Computed values

r²SCAN+rVV10 gives a zinc interstitial defect in In4As3P in Pmm2 a V(host + one Zn atom) − V(host) of 21.7 Å³ and a change in total cell magnetisation on addition of one zinc atom of 0.00 Bohr magnetons.
r²SCAN gives a zinc interstitial defect in Al4Si (aluminum silicide) in I4/m a V(host + one Zn atom) − V(host) of 35.0 Å³ and a change in total cell magnetisation on addition of one zinc atom of 0.00 Bohr magnetons.